Simulation summary

Calculations on Cd2SSe in P4/mmm with DFT (PBEsol) yield a cell volume per atom of 21.0 Å³ per atom.
With PET-OMat-S (machine-learned potential), we obtain for Sc4InN5 in C2/m a cell volume per atom of 11.8 Å³ per atom.